Simulation summary

Calculations on Ga2TeS (P6_3mc) (under 2 GPa pressure) with HSE06+D3 yield a calculated band gap of 1.4 eV.

With PET-OMAD-S (machine-learned potential), we obtain for InGaTe (P3m1) an energy of formation of -0.2 eV/atom.

Calculations on AlGaSe5 (I-4) with GGA-PBEsol yield a mean electron mass of 0.21 m_e.

Calculations on BaLuB2O6 (R-3) with GGA-PBEsol yield a bulk modulus of 80 GPa.

With r²SCAN, we obtain for Cs2Te (Pnma) a static permittivity of 8.

With HSE12, we obtain for K2ZrO3 (potassium zirconate) (Cmmm) a calculated smallest direct gap of 4.433 eV.

Calculations on Si (Ia-3) (-1% biaxial strain in the (001) plane) with GAM yield a calculated band gap of 0.0 eV. When unstrained Si (BC8, Ia-3) is measured, the band gap is 0.03 eV (direct).

With r²SCAN, we obtain for Mo (molybdenum) (Ibam) a density of states within about 0.2 eV of the Fermi level of 1.022 states/eV per atom.